Simulation summary

## Na2Li8O5 (No. 139)
r2SCAN results
theoretical smallest direct gap: 4.95 eV

## AgSnF6 (No. 2)
HSE06 results
theoretical smallest direct gap: 2.98 eV
theoretical E_gap with SO coupling: 2.87 eV

## silicon dicarbodiimide (No. 224)
HSE06 results
theoretical smallest direct gap: 5.57 eV
density ρ: 1.23 g/cm3
E_compound − E_competing phases: 235 meV atom⁻¹

## Ba6PbCo2W3O18 (No. 164)
HSE06 results
theoretical smallest direct gap: 3.38 eV

## LaO(NO3) (Pcca)
HSE06 results
theoretical smallest direct gap: 4.76 eV
theoretical E_gap with SO coupling: 4.75 eV

## Y2ScN3 (No. 164)
r2SCANh results
theoretical smallest direct gap: 1.61 eV
density ρ: 5.43 g/cm3
E_compound − E_competing phases: 53 meV atom⁻¹

## aluminium oxyfluoride (No. 31)
HSE06 results
theoretical smallest direct gap: 6.47 eV

## NaLiSiB3 (P-3m1)
HSE06 results
theoretical smallest direct gap: 2.25 eV